First-principles data

SiGe (Cm) ((001) in-plane biaxial strain of +1.6%) was studied in PBE, where its E_strain equals 6.079 meV per atom and its mean in-plane stress (negative in compression) equals 2.708 GPa.
NaInH₄ (R3̄m) was studied in PET-MAD-S 1.6 (machine-learned potential), where its average volume per atom equals 11.2 Å3/atom.
YScV₂Si₄S₄ (I4mm) ((001) in-plane biaxial strain of +0.8%) was studied in RPBE, where its mean density of states in a window of roughly ±0.4 eV centred on EF equals 0.459 states/eV per atom.
Within PBEsol, HfTaAlC (P3̄m1) is found to have an average volume per atom of 15.2 Å3/atom.